First-principles data

| crystal | symmetry | system | functional | remark | result |
|---|---|---|---|---|---|
| corundum-type V₂O₃ | - | +1% uniaxial strain along [11-20] | PBEsol+DMFT | - | largest lasting moment of a d shell in the paramagnet 1.636 μB; largest instantaneous moment of a d shell 2.062 μB; mass enhancement of the quasiparticles 4.878 |
| Sc₂TiO | P6₃/mmc | +2% biaxial strain in the (0001) plane, other dimensions held | PBEsol+DMFT | - | largest lasting moment of a d shell in the paramagnet 0.224 μB; largest instantaneous moment of a d shell 1.691 μB; mass enhancement of the quasiparticles 1.123 |
| W₂MoS₄Te₂ | P3m1 | - | PBEsol+DMFT | - | largest lasting moment of a d shell in the paramagnet 0.055 μB; largest instantaneous moment of a d shell 1.763 μB; mass enhancement of the quasiparticles 1.010 |
| Ca2Rh3Zn | R-3m | - | PBEsol+DMFT | - | largest lasting moment of a d shell in the paramagnet 0.114 μB; largest instantaneous moment of a d shell 1.083 μB; mass enhancement of the quasiparticles 1.203 |
| VSn₂PtSe₈ | P3m1 | +1.6% uniaxial strain along [0001], other dimensions held | PBEsol+DMFT | - | largest lasting moment of a d shell in the paramagnet 1.615 μB; largest instantaneous moment of a d shell 2.233 μB; mass enhancement of the quasiparticles 2.714 |
| Hf₆CoTe₂ | P6̄2m | on the lattice of Hf6CoSe2 | PBEsol+DMFT | - | largest lasting moment of a d shell in the paramagnet 0.064 μB; largest instantaneous moment of a d shell 1.430 μB; mass enhancement of the quasiparticles 1.035 |
| K₂CdTiO₄ | I4̄ | +1.12% shear strain between [001] and [110] | PBEsol+DMFT | - | largest lasting moment of a d shell in the paramagnet 0.026 μB; largest instantaneous moment of a d shell 1.221 μB |
| V3CdN2 | P63/mmc | - | PBEsol+DMFT | - | largest lasting moment of a d shell in the paramagnet 0.308 μB; largest instantaneous moment of a d shell 1.887 μB; mass enhancement of the quasiparticles 1.413 |
| Ir₃Fe₃Cu₂ | Cmmm | -2.4% biaxial strain in the (001) plane | PBEsol+DMFT | - | largest lasting moment of a d shell in the paramagnet 2.295 μB; largest instantaneous moment of a d shell 2.591 μB |
| Ti4MoCu3 | P4/mmm | -2.4% uniaxial strain along [100] | PBEsol+DMFT | - | largest lasting moment of a d shell in the paramagnet 0.599 μB; largest instantaneous moment of a d shell 1.750 μB; mass enhancement of the quasiparticles 1.438 |
| FeAlO₄ | P2₁/c | on the lattice of RuAlO4 | PBEsol+DMFT | - | largest lasting moment of a d shell in the paramagnet 2.958 μB; largest instantaneous moment of a d shell 3.212 μB |
| CrMnPt₆ | P4/mmm | - | PBEsol+DMFT | - | largest lasting moment of a d shell in the paramagnet 3.977 μB; largest instantaneous moment of a d shell 4.080 μB |
| Sc3CoGa3Ge2 | P-62m | -1.5% uniaxial strain along [1-100] | PBEsol+DMFT | - | largest lasting moment of a d shell in the paramagnet 0.092 μB; largest instantaneous moment of a d shell 1.387 μB; mass enhancement of the quasiparticles 1.067 |
| BaSrRu2O6 | P63/mmc | - | PBEsol+DMFT | - | largest lasting moment of a d shell in the paramagnet 0.707 μB; largest instantaneous moment of a d shell 1.664 μB; mass enhancement of the quasiparticles 1.782 |
| VAu₄ | C2/m | - | PBEsol+DMFT | - | largest lasting moment of a d shell in the paramagnet 2.778 μB; largest instantaneous moment of a d shell 3.097 μB |
| SrMnIrAs₂ | F222 | -1.6% uniaxial strain along [001] | PBEsol+DMFT | - | largest lasting moment of a d shell in the paramagnet 2.379 μB; largest instantaneous moment of a d shell 2.877 μB |
| orthorhombic MnCoSi | Pnma | +1% uniaxial strain along [010] | PBEsol+DMFT | - | largest lasting moment of a d shell in the paramagnet 2.960 μB; largest instantaneous moment of a d shell 3.246 μB |
| CaVIrGe₂ | I4̄m2 | - | PBEsol+DMFT | - | largest lasting moment of a d shell in the paramagnet 1.036 μB; largest instantaneous moment of a d shell 2.130 μB; mass enhancement of the quasiparticles 1.835 |
| Co₂Pt₂NiAl | C2/m | -1.5% uniaxial strain along [001] | PBEsol+DMFT | - | largest lasting moment of a d shell in the paramagnet 0.958 μB; largest instantaneous moment of a d shell 1.643 μB; mass enhancement of the quasiparticles 2.249 |
| PtCo₃B₂ | Fmm2 | - | PBEsol+DMFT | - | largest lasting moment of a d shell in the paramagnet 0.566 μB; largest instantaneous moment of a d shell 1.532 μB; mass enhancement of the quasiparticles 1.927 |
| Fe₂Ni₃Cu | P4/mmm | -1.5% biaxial strain in the (110) plane | PBEsol+DMFT | - | largest lasting moment of a d shell in the paramagnet 2.068 μB; largest instantaneous moment of a d shell 2.491 μB |
| MoRuIrO6 | P-3m1 | P-3m1 order with 33% unlike pairs | PBEsol+DMFT | not the ground state | largest lasting moment of a d shell in the paramagnet 1.819 μB; largest instantaneous moment of a d shell 2.164 μB |
| Mn₄FeRu₃Ni₄Ga₄ | P4̄3m | - | PBEsol+DMFT | - | largest lasting moment of a d shell in the paramagnet 3.361 μB; largest instantaneous moment of a d shell 3.565 μB |
| Sc5Co4Ge | P4/mmm | - | PBEsol+DMFT | - | largest lasting moment of a d shell in the paramagnet 0.347 μB; largest instantaneous moment of a d shell 1.449 μB; mass enhancement of the quasiparticles 1.556 |